Calculated properties

compound & space group & method & CIE L* & a* coordinate in CIELAB color space & CIELAB yellow-blue coordinate b* & CIE 1976 a,b chroma \\
\hline
TaNb$_{4}$Al & No. 12 & r²SCAN & 82 & 1 & 6 & 6 \\
TiNi4Rh & P6/mmm & r²SCAN & 85 & 1 & 0.00 & 1 \\